At the HSE level, As_Si–C_O in low quartz (silicon(IV) oxide) (μ_tot(q = -1) = 0 μB, μ_tot(q = -2) = 1 μB, q = -1 in a metastable atomic configuration) (remark: it has rearranged away from the named sites; one charge is never the lowest (negative U); the pair isn't bound at some charges; from an extrapolated curve; such values missed their lab check) shows a Franck–Condon relaxation energy in charge state -2 after a vertical transition from charge state -1 of 2.98 eV and a mean number of phonons emitted (Huang–Rhys factor) on relaxing in charge state -2 from the charge -1 geometry of 96.
According to transition-state theory on RPBE-D3(0) on r2SCAN+rVV10 geometries, one He atom on free-standing monolayer H-phase MoS2 with a single S → O substitution in the upper S layer (remark: not checked against measurements; rough, by a factor of ten or more; no tunnelling) has a log₁₀ of the per-pore translocation rate in s⁻¹ from gas at 25 °C and 1 bar of -90.4 and a log₁₀ of the per-pore translocation rate in s⁻¹ from gas at 400 °C and 1 bar of -36.3.
According to HSE, a Hf atom (bonded to 6 O at 2.10 to 2.57 Å; 1.9 Å from the defect's centre; 3.8 Å into the amorphous HfO2 from the interface) at an O vacancy (charge -2; spin moment 2 μB; 5.1 Å into the amorphous HfO2 from the interface) in a stack of a-HfO2/a-Al2O3 stack (remark: one small model of the interface; includes a wider rearrangement of the stack) has a ground-state intrinsic atomic orbital (IAO) charge on the hafnium atom of 1.11 e.
At the r2SCAN+rVV10 level, a free-standing (100) film of 8 cation layers cut from tetragonal (P42/nmc) Hf0.5Zr0.5O2 (indexed on a 3.6 × 3.6 × 5.2 Å cell, Hf and Zr in alternate planes, with 1 × (3 O replaced by 2 N) on each face per 37 Å² cell) (remark: the same calculation in HSE06 missed its lab check; it may have no barrier to the lower form; only metastable; the k-mesh can miss a band edge) shows an ionization energy from the bulk VBM at the surface with the higher vacuum level of 6.45 eV and an E_vac − E_VBM(bulk) on the side with the lower vacuum level of 6.23 eV.
According to r2SCAN on r2SCAN+rVV10 geometries, a surface Al atom (bonded to 9 Al, and to B of the adsorbate; level with the adsorbate-free surface's top heavy atom; one of 2 alike) beside the adsorbed product of the step BH3 → BH2* + H* on bare Al(111) (coverage 0.91 per nm²) (remark: the product may have lower forms) has a Bader charge on Al in the ground state of 0.94 e, an Al Bader charge (core-hole state, incl. hole charge) of -0.53 e and a CLS_max − CLS_min for Al 2p3/2 over like atoms (initial state) of 0.13 eV.
According to ωB97X-D3(BJ), the product complex of the gas-phase protolysis GeCl2(NH2)2 + NH3 → GeCl(NH2)3 + HCl (singlet) has a Ge–Cl separation for the bond that undergoes scission in the reaction of 3.54 Å, a Ge-Cl MBO (bond broken on reaction) of 0.08, a H–N separation for the bond that undergoes scission in the reaction of 1.69 Å, a H-N MBO (bond broken on reaction) of 0.13, a r(Ge–N) for the bond made in the reaction of 1.84 Å and a Ge–N Mayer BO (bond made in the reaction) of 1.01.
According to LAK on r2SCAN geometries, a Ga atom (bonded to 4 O; 3.79 Å from the defect) at an O vacancy (charge 0; the missing O was bonded to 2 Ga and 1 Zn; nearest metals Ga at 1.6 Å, Zn at 1.7 Å, Ga at 2.8 Å, Zn at 3.0 Å and Ga at 3.2 Å) in amorphous gallium-zinc oxide (1:1 Ga:Zn) (remark: such values missed their lab check; a learned potential made the glass; the sign means little, as η is near 1) has a ⁷¹Ga QCC (C_Q) of 13.7 MHz.
At the ωB97M-V/SMD//B3LYP-D4 level, the Si–O bond-breaking step in the wet etching of SiO2 (modeled by the SiF3-OSi(OH)3 cluster) by CH3COOH(aq) (3 additional explicit water molecules, 1 M etchant, associative mechanism) (remark: this method missed its lab check) shows a relative free energy of the product complex (PC) at 25 °C, with the sum of the isolated reactants set to zero of 30.3 kJ/mol.
According to harmonic transition-state theory on optB88-vdW//rev-vdW-DF2, H abstraction from Ru(CH3CH(CH2)CH3)Cl3* yielding Ru(CH3C(CH2)CH3)Cl3* + H* on Al/Ru-terminated RuAl(110) (remark: the same calculation in rev-vdW-DF2 missed its lab check on barriers; close to its periodic image, so may depend on the cell's size) has a log10 k_fwd (s⁻¹) at 200 °C of 6.4, a log10 k_fwd (s⁻¹) at 300 °C of 7.6, a log10 k_fwd (s⁻¹) at 400 °C of 8.4 and a log10 of the reverse rate coefficient in s⁻¹ per surface site at 300 °C, for unit coverages of the reacting species of 6.1.
According to r2SCAN on r2SCAN+rVV10 geometries, a C atom (in CH3In; bonded to 3 H and In) of the adsorbed product of the step O-H* + O-InMe2* → (O)2InMe* + CH4 (earlier: InMe3 binds at O-H and loses Me as CH4) on hydroxylated α-Al2O3(0001) slab carrying 15.3 bridging OH groups per square nanometer of surface (θ = 0.73 nm⁻²) (remark: the product may have lower forms) has a Bader charge on C in the ground state of -0.30 e, a C Bader charge (core-hole state, incl. hole charge) of -1.17 e and an adsorbate's uptake of Bader electrons in response to core ionisation (overstates the charge transfer) of 0.23.
At the LAK on r2SCAN geometries level, a Zn atom (bonded to 4 O; 3.35 Å from the defect) at an O vacancy holding one H (charge -1; as H on metal; the missing O was bonded to 1 Ga and 2 Zn; nearest metals Zn at 1.4 Å, Ga at 1.6 Å, Zn at 2.3 Å, Zn at 3.2 Å and Zn at 3.3 Å) in amorphous gallium-zinc oxide (1:2 Ga:Zn) (remark: such values missed their lab check; a learned potential made the glass; metals trap two of the electrons, and in HSE06 such forms are almost never as stable as charge +1) shows a ⁶⁷Zn quadrupole coupling constant (C_Q) of 32.5 MHz.
At the r2SCAN+rVV10 level, the band of the Si-O stretch of O bonded to three Ru and Si (mixed with the symmetric Ru-O stretch of O bonded to three Ru and Si; one mode per cell) at the reacting site after the step SiMe3(NMe2) → SiMe3* + NMe2* on Ru(0001) surface with a (2×2) overlayer of O in hcp hollows at 0.25 ML coverage (1.0 nm² per periodic cell) (remark: the product may have lower forms) shows an average length of the bonds undergoing the stretching vibration of 1.675 Å, a bond-parallel Cartesian force constant k_∥ between the two bonded atoms of 17.5 eV/Å² and a portion of the band attributable to the stated motion of 61 %.
At the HSE06 ΔSCF level, a Si atom (bonded to 4 O at 1.62 to 1.63 Å; 1.8 Å from the defect's centre; 4.2 Å into the amorphous Si4O5N2 from the interface) at an N vacancy (charge 0; spin moment 1 μB; 3.0 Å into the amorphous Si4O5N2 from the interface) in a stack of Si4O5N2/Si(001) (remark: atoms' shifts narrowly missed their lab check; one small model of the interface; the mean of any spin-split line; atoms move off their sites; the frozen core made Si's shifts 12% too large in test molecules) shows a change in the same atom's Si 2p binding energy on introducing the defect of 0.16 eV.
According to rev-vdW-DF2, an ordered monolayer of the phosphonic acid C12H11O3P (R-PO(OH)2 → RPO3H* + ½ H2, R = biphenyl-4-yl) on clean silver (111) surface (2-molecule cell, 4.63 molecules/nm²) (remark: this kind of calculation missed its lab check) has an adlayer thickness from the outermost atom of the uncoated surface to that of the adsorbates, disregarding hydrogen of 11.7 Å.
At the rev-vdW-DF2//r2SCAN+rVV10 level, the etch step Cl2(g) → Cl (on the site's neighbour Si) + Cl (on the site's own Si), with the surface's Si-Si parted (the first reaction of Cl2 near the Si-Si back bond of (*Si)(*SiH)2SiH) on H-terminated Si(110) (one H per surface Si atom) (A_cell = 1.25 nm²) (remark: r2SCAN+rVV10 missed its lab check on barriers; another bond may react more easily) shows an activation energy from the adsorbed state of 0.47 eV, a transition-state energy relative to the separated reactants of 0.23 eV, a reverse barrier of 2.60 eV and an overall energy barrier (largest rise from any state to a later one) of 0.47 eV.
At the r2SCAN+rVV10 level, vacancy-compensated Cr-doped Hf0.5Zr0.5O2 in the antipolar Pbca structure, 18.8% Cr on cation sites, 4.69% V_O on O sites (no applied stress, one SQS realization with cell contents Hf13Zr13Cr6O61) shows an effective coordination number of Cr of 5.3, an average bond length of Cr of 2.000 Å, an effective coordination number of Hf of 6.5, an average bond length of Hf of 2.120 Å, an effective coordination number of Zr of 6.6 and an average bond length of Zr of 2.135 Å.
According to a mean-field microkinetic model on RPBE//rev-vdW-DF2 (worse than guessing on published processes), thermal ALD of MoSi2 on Mo/Si-terminated tetragonal MoSi2(110) from MoBr4, then Si2Cl6, then H2 (doses: 10 Pa for 2 s then 100 Pa for 10 s then 100 Pa for 10 s, with 5 s purges) (remark: this model missed its lab check; growth from the precursor alone may be false; some by-products' volatility is assumed; self-limited growth) has a net Mo GPC at 200 °C of 1.9 atoms/nm² and a net Si GPC at 200 °C of 3.9 atoms/nm².
At the r²SCAN level, tungsten monocarbide (space group P-6m2) (WC-type, uniaxial compression along [2-1-10], other stress components relaxed) (remark: the structure may change to another form before the highest stress; past the first instability in r2SCAN) shows a shortest W–C bond length at peak stress among bonds present in the unstrained crystal of 2.27 Å and a maximum W–C bond length at peak stress (bonds as defined in the unstrained crystal) of 2.30 Å.
According to PBEsol on r2SCAN geometries, Be migration by the vacancy mechanism in Ni3Si (space group Pm-3m) (on Ni's site, paired with a vacancy of Ni) (remark: not checked against measurements; an upper bound; activation energies built on it missed their lab check) has a migration barrier in all three dimensions of 1.06 eV and a highest saddle-point energy for solute jumps, relative to the most stable solute–vacancy pair of 0.89 eV.
According to ωB97M(2) with measured sublimation enthalpies and rev-vdW-DF2's formation energy of the solid, the reaction Ni(iPr-amd)2(g) + AlH(CH3)2(g) → NiAl(s) + HiPr-amd(g) + CH3CHCH2(g) + CH3CCH(g) + CH3CN(g) + HCN(g) + 5/2 H2(g) + CH4(g) (HiPr-amd: N,N'-diisopropylacetamidine, iPr-amd: N,N'-diisopropylacetamidinate) (remark: the same calculation in ωB97M-V missed its lab check) has an enthalpy change of the reaction at 298 K of 2.28 eV.
According to transition-state theory on RPBE//r2SCAN+rVV10, the reaction H2O(g) → OH* + H* (dissociative adsorption; OH goes to the Al atom and H to the Sb atom) at two bonded surface atoms (bare Al and bare Sb) on adsorbate-free AlSb(110) (in-plane supercell area 1.61 nm²) (remark: r2SCAN+rVV10 missed its lab check on barriers) has a lg(r/s⁻¹) per free surface site, gas → TS, 1 Torr, 400 °C of 0.8, a lg(r/s⁻¹) per free surface site, gas → TS, 1 Torr, 550 °C of 1.2, a lg(r/s⁻¹) per free surface site, gas → TS, 1 Torr, 700 °C of 1.5, a log10(k/s⁻¹) from the adsorbed state at 400 °C of 6.7, a log10(k/s⁻¹) from the adsorbed state at 550 °C of 7.9 and a log10(k/s⁻¹) from the adsorbed state at 700 °C of 8.7.
According to HSE06-D3(BJ)//r2SCAN+rVV10, a neutral Sb atom on N's site in GaN(0001) surface with hydrogen adatoms (0.75 ML H coverage, 1.05 nm² surface cell) (remark: r2SCAN+rVV10 missed its lab check; includes a rearrangement of the surface) has a layer-6-to-layer-4 segregation energy, negative values favour segregation of -0.55 eV.
According to PBEsol on r2SCAN geometries, Si substituted at the Nb position in non-crystalline Ni60Nb40 (average over sites) (remark: not checked against measurements; a learned potential made the glass; only 2 sites gave a value) has a substitution energy relative to bulk Si and bulk Nb of -0.58 eV.
At the r2SCAN+rVV10//rev-vdW-DF2 level, conversion of the ring species cyclo[CH2CH2CH2CH2CH2CH]* to cyclo[CH2CH2CH2CH2CHCH]* with release of H* onto Rh(100) (remark: the same calculation in rev-vdW-DF2 missed its lab check) shows an activation energy from the adsorbed reactant of 0.29 eV.
According to r2SCAN+rVV10, a free-standing (111) film of 6 cation layers cut from polar orthorhombic (Pca21) ZrO2 (polar axis c, 1×2 cell, with 2 × (OH⁻ added on the positive face and H⁺ added on the negative face), doped with 2 Y for Zr and 1 O vacancy per 92 Å² cell, dopants in the outermost cation layer at the polarization's positive face) (remark: this method missed its lab check) has a segregation energy of Y dopants from mid-film sites (negative if energetically favourable) of -1.457 eV per Y.
According to PBEsol ΔSCF on r2SCAN+rVV10 geometries, a Si atom (in C4H12NSi; bonded to N and 2 C, and to 3 Ta of the surface) of reacted SiMe2(NMe2)2 (split into C4H12NSi (on Ta), C2H5N (on Ta) and H (on Ta)) on bare Ta(110) surface (θ = 0.81 nm⁻²) (remark: not checked against measurements; other products may be lower) has a core-level Si 2p3/2 binding-energy shift (relative to Si bonded to 2 N and 2 C in gaseous SiMe2(NMe2)2, after adding the adsorbate-free surface's work function) of -0.77 eV.
At the RPBE on r2SCAN+rVV10 geometries level, one rhenium atom on an unsupported 1H-WS2 monolayer with two neighbouring sulfur vacancies on the upper side (remark: not checked against measurements; from below, a trap on the path costs more to leave; assumes that the spin changes freely) shows a penetration barrier from above, relative to the landing site of 3.81 eV and a through-sheet diffusion barrier from below, starting at the landing site of 2.71 eV.
According to HSE, an O vacancy holding one H (charge 0; as H on metal; the missing O was bonded to 2 Ga and 1 Zn; nearest metals Ga at 1.8 Å, Ga at 1.8 Å, Zn at 2.2 Å, Ga at 3.0 Å and Zn at 3.1 Å) in amorphous Ga-Zn oxide (Ga:Zn = 2:1) (remark: not checked against measurements; a learned potential made the glass) has an energy relative to the average of the two neighboring charge states (positive if this form is never stable) of 0.80 eV.
According to r2SCAN+rVV10, a short-circuited W(110)/wurtzite AlN(0001)/W(110) capacitor (8 cation planes thick, bcc W strained to fit the film, abrupt single-domain model, polarized from bottom to top, with one N vacancy in the outermost layer at the bottom interface, one per 42 Å², neutral cell, planes counted from the interface that the polarization points away from) (remark: not checked against measurements) has an energy shift of the bands in cation layer 7 upon defect formation (E_F set to zero) of -0.01 eV and an energy shift of the bands in cation layer 8 upon defect formation (E_F set to zero) of 0.01 eV.
At the PBEsol on HSE06 geometries level, an O vacancy with added 2 H (charge +2; 1.8 Å into the amorphous Al2O3 from the interface; nearest its centre are O at 1.3 Å, H at 1.3 Å and Al at 1.9 Å) in a stack of a-Al2O3/a-SiO2 stack (remark: atoms' shifts narrowly missed their lab check; one small model of the interface; includes a wider rearrangement of the stack) shows a defect-induced initial-state Al 2p CLS of a single atom at 2.5 Å from the centre of the defect of 1.71 eV, a defect-induced initial-state O 1s CLS of a single atom at 2.6 Å from the centre of the defect of 2.42 eV, a defect-induced ΔE_B(O 1s) (initial state, one atom 2.7 Å from the defect center, lower of 2 distinct values there) of 0.95 eV, a defect-induced initial-state O 1s binding-energy shift for one atom 2.7 Å from the defect center (higher-valued of 2 site types at that distance) of 1.62 eV, a defect-induced initial-state O 1s CLS of a single atom at 2.8 Å from the centre of the defect of 1.10 eV and a defect-induced initial-state O 1s CLS of a single atom at 3.1 Å from the centre of the defect of 1.24 eV.
According to r2SCAN ΔSCF on r2SCAN+rVV10 geometries, a surface Hf atom (bonded to 6 O, and to O of the adsorbate; 1.1 Å below the adsorbate-free surface's top heavy atom) beside intact adsorbed MoO2Cl2 on HfO2(001) (monoclinic, hydroxylated, bridging OH at 7.6 nm⁻²) (θ = 0.95 nm⁻²) (remark: its lab check passed, but had no case like this; its calibration, in a metal, may not carry over; less sure for a transition metal in a compound) has a Hf 4f7/2 core-level binding energy (CLBE, from the surface's pre-adsorption vacuum level, aligned to one measured peak) of 21.77 eV.
At the r²SCAN level, Cl_Se–Ta_W in 2H-tungsten(IV) selenide (space group P6_3/mmc) (2H polytype, at the measured lattice, charge 0, Cs symmetry, atom: the defect's Cl, with 2 W and 1 Ta as neighbours) shows a largest eigenvalue of the on-site force-constant matrix (all other atoms held fixed) of 10.1 eV/Å², an on-site force constant along the intermediate principal axis (all other atoms fixed) of 9.64 eV/Å² and a self-force constant along the softest principal axis with the rest of the lattice frozen of 9.31 eV/Å².